Computed values

[r2SCAN+rVV10] H-terminated Si(001)-(2×1) under +1.5% biaxial strain, neutral Bi atom on Si's site, 2.44 nm² surface cell: mean bond length ⟨d(Bi–host)⟩ for Bi at a site in the 6th atomic layer = 2.65 Å, ⟨d(Bi–host)⟩, layer 9 = 2.65 Å, average length of the Bi–host bonds at a top-layer site lacking its H = 2.72 Å
[r2SCAN+rVV10] Cl-covered Ge(110), neutral Bi atom on Ge's site, 1.36 nm² cell (remark: includes the strain of a crowded layer): avg. Bi-host bond length (top atomic layer) = 2.81 Å, average bond length between Bi in the second atomic layer and its host neighbors = 2.77 Å, average Bi–host bond length for Bi in the third atomic layer = 2.73 Å, average bismuth–host bond distance in the fourth atomic layer = 2.72 Å, mean bond length ⟨d(Bi–host)⟩ for Bi at a site in the 6th atomic layer = 2.71 Å, average length of the Bi–host bonds at a top-layer site lacking its Cl = 2.71 Å